DFT results

crystal, symmetry, case, method, remark, result
In2PSb, -, "(110) surface slab, about 9 Å thick, with As for the outermost P", HSE06, -, conduction band minimum below the vacuum level 3.6 eV
Pt3CuAl6, P3m1, "neutral Cu-on-Al antisite (site 5 of 6), 40-atom cell", HSE06, -, DOS within ~0.4 eV of E_F 0.167 states/eV per atom
BaFeO6I, #149, -, PBEsol, not the ground state, single-crystal elastic constant C44 34.65 GPa; highest spin magnetic moment among all atomic sites 3.886 Bohr magnetons; Hill-averaged Poisson ratio 0.322; polycrystalline P-wave velocity 5.192 km s⁻¹; shear sound speed (polycrystalline) 2.659 km s⁻¹; Debye temperature from elastic wave velocities 359.2 K
Rb2MgSnTe4, #121, -, LDA, -, V/N 33 Å³ per atom
In2AlAs3(100) surface, #5, 18.9 Å film, r²SCAN+D3(BJ), -, conduction band minimum below the vacuum level 4.0 eV
Y2BiO2, #139, "In dopant on an Y site, 1 in 10", PBEsol, -, DOS within ~0.4 eV of E_F 0.137 states/eV per atom
BaSc4Al5, #123, -, PBEsol, -, DOS within ~0.4 eV of E_F 0.605 states/eV per atom
Cs2MoCl4Br2, #139, "Rb dopant on a Cs site, 1 in 8", r²SCAN+D3(BJ)-ATM, -, net spin magnetisation per cell 8 Bohr magnetons; highest spin magnetic moment among all atomic sites 1.498 Bohr magnetons
SrScPt2Zn(100) surface, #119, 8.3 Å film, HSE06, doubtful: it includes the strain energy of another functional's geometry, surface energy σ 1.0 J m-2
HfZrMoZn, #216, -, HSE06, doubtful: it includes the strain energy of another functional's geometry, formation energy from the elements -0.1 eV atom⁻¹
V2MoCr, #225, "neutral vanadium-on-Cr antisite defect, 32-atom cell", r2SCAN, -, DOS within ~0.4 eV of E_F 1.030 states/eV per atom
Bi4Se3O4, #38, "Sn dopant on a Bi site (site 1 of 3), 12.5% Sn", r2SCAN, doubtful, net spin magnetisation per cell 0.333 Bohr magnetons; highest spin magnetic moment among all atomic sites 0.048 Bohr magnetons
NiPt3Ag5, #44, -, HSE06, doubtful: it includes the strain energy of another functional's geometry, mixing energy relative to Ni4Ag5 and Pt4Ag5 in the I4/mmm structure 11.24 meV per atom
PdAu5In2, #55, "Zn dopant on an In site, 12.5% Zn", r2SCAN, -, length of lattice vector a 5.859 angstrom; length of lattice vector b 11.62 angstrom; length of lattice vector c 4.170 angstrom; average bond length at the dopant site (12 nearest neighbors) 2.882 angstrom; relative variation of the volume per atom -1.240 %
MnFe2Ni2(0001) surface, #166, 8.0 Å film, r²SCAN+rVV10, -, surface energy σ 2.7 J m-2
C15 YbCo2, -, "Ti dopant on an Yb site, 12.5% Ti", PBEsol, doubtful; 4f moments left out, DOS within ~0.4 eV of E_F 1.287 states/eV per atom; spin polarisation in the vicinity of the Fermi level -42.25 %; net spin magnetisation per cell 11.17 Bohr magnetons